Simulation summary

compound; system; theory; remark; result
Pd(111) with 1.0×10¹⁴ cm⁻² Br adsorbed on the terrace; etch step *Pd + *Br → PdBr(g) (the Pd is an adatom, and takes Br from the terrace), cell area 1.05 nm²; r²SCAN+rVV10; r2SCAN+rVV10's magnetism here may be an artefact; "Pd-Br separation at the saddle point (bond formed in the reaction) 3.39 angstrom; Pd–Br separation at the saddle point (shortest of 3 bonds broken in the reaction) 2.55 angstrom; Pd–Br separation at the saddle point (longest of 3 bonds broken in the reaction) 2.61 angstrom; lower bound on the imaginary frequency of the first-order saddle point 41 cm⁻¹"
rutile GeO2; palladium on the germanium site (PdGe), minimum-energy configuration at every charge state; DD-r²SCAN; not checked against measurements; "trace of the relaxation volume tensor for q = -1, EF at the VBM 7.9 Å³; charge-state -1 relaxation volume, Fermi level pinned to the conduction band edge -0.4 Å³"
cubic CaF2; platinum on the calcium site (PtCa); DD-RSH-CAM; this charge state isn't settled; "d_min(Pt–F), q = +4 1.91 angstrom; displacement of Pt from the lattice site in charge state +4 0.00 angstrom; d_min(Pt–F), q = +2 1.90 angstrom; displacement of Pt from the lattice site in charge state +2 0.00 angstrom; d_min(Pt–F), q = +1 1.95 angstrom; displacement of Pt from the lattice site in charge state +1 0.00 angstrom"
Ge(110), with one H on each top Ge atom; etch step (*Ge)(*GeH)2GeI + HI(g) → (*GeH)2GeI2 + *GeH (HI breaking the Ge-Ge back bond), 1.36 nm² cell; HSE06-D3(BJ)//r²SCAN+rVV10; "its k-points omit Γ, so the gap may be too wide; other bonds change too"; calculated HOMO–LUMO gap of the thin slab with the reaction products adsorbed, including surface states 2.21 eV